First-principles data

When the reaction ZnFBr(g) + e⁻ → ZnF⁺(g) + Br(g) + 2e⁻ is calculated with PBE0-D3(BJ)//ωB97X-D3(BJ) (remark: not checked against measurements), the thermodynamic threshold (T = 0 K) is 13.31 eV.
When the gas-phase dissociative electron attachment e⁻ + SiHMeCl → SiHCl⁻ + CH3 is calculated with r2SCAN-D4//ωB97X-D3(BJ) (remark: not checked against measurements), the thermodynamic threshold (T = 0 K) is 1.22 eV.
We ran ωB97M-V//ωB97X-D3(BJ) on the gas-phase dissociative ionization e⁻ + CoH(CO)2 → Co(CO)2 + H⁺ + 2 e⁻ (remark: not checked against measurements; the double hybrid and the other functionals disagree) and found that its thermodynamic threshold (T = 0 K) is 15.70 eV.
We ran ωB97M-V//ωB97X-D3(BJ) on the gas-phase dissociative electron attachment e⁻ + SnCl2(OiPr) → SnCl2⁻ + OiPr (remark: not checked against measurements) and found that its thermodynamic threshold (T = 0 K) is -0.21 eV.
When the gas-phase dissociative ionization e⁻ + CH2=CMeCOOMe → CH3C(CH2)C(O)OCH2⁺ + H + 2 e⁻ (parent molecule: methyl methacrylate) is calculated with ωB97M-V//ωB97X-D3(BJ), the thermodynamic threshold (T = 0 K) is 11.20 eV.
We ran r2SCAN-D4//ωB97X-D3(BJ) on the gas-phase dissociative ionization e⁻ + ScCp2 → ScCp⁺ + Cp + 2 e⁻ (remark: not checked against measurements) and found that its thermodynamic threshold (T = 0 K) is 9.84 eV.
We ran B2GP-PLYP-D3(BJ)//ωB97X-D3(BJ) on the gas-phase DEA channel Ga(OH)3 + e⁻ → Ga(OH)2⁻ + OH (remark: not checked against measurements) and found that its thermodynamic threshold (T = 0 K) is 2.33 eV.
When the gas-phase ion-pair formation e⁻ + Ir(hfac)(CO) → Ir(hfac)⁻ + CO⁺ + e⁻ (hfac: hexafluoroacetylacetonato) is calculated with ωB97M-V//ωB97X-D3(BJ) (remark: not checked against measurements; spin-contaminated), the thermodynamic threshold (T = 0 K) is 15.26 eV.
We ran PBE0-D3(BJ)//ωB97X-D3(BJ) on the gas-phase ion-pair formation e⁻ + SiMe3(OEt) → SiMe2(OEt)⁺ + CH3⁻ + e⁻ (remark: not checked against measurements) and found that its thermodynamic threshold (T = 0 K) is 9.84 eV.
When the gas-phase dissociative ionization e⁻ + SiH3(NiPr2) → SiH2(NiPr2)⁺ + H + 2 e⁻ is calculated with ωB97M-V//ωB97X-D3(BJ) (remark: not checked against measurements), the thermodynamic threshold (T = 0 K) is 9.71 eV.
We ran ωB97M-V//ωB97X-D3(BJ) on the formation of the N2⁺/Co(CO)(NO)⁻ ion pair in electron collisions with free Co(CO)(NO)(N2) molecules (remark: not checked against measurements; spin-contaminated) and found that its thermodynamic threshold (T = 0 K) is 14.95 eV.
We ran B2GP-PLYP-D3(BJ)//ωB97X-D3(BJ) on the loss of Br⁻ from FeBr2(CO)2 on gas-phase electron attachment to leave neutral FeBr(CO)2 (remark: not checked against measurements; a ground state's spin is unsure; spin-contaminated) and found that its thermodynamic threshold (T = 0 K) is -0.49 eV.